Computed values

crystal & space group & case & theory & density of states N(E) averaged over approximately EF ± 0.4 eV [states/eV per atom] \\
\hline
titanium niobium boride TiNbB2 & Amm2, orthorhombic & V_B× center (site 2 of 2), supercell of 28 atoms & LAK & 0.396 \\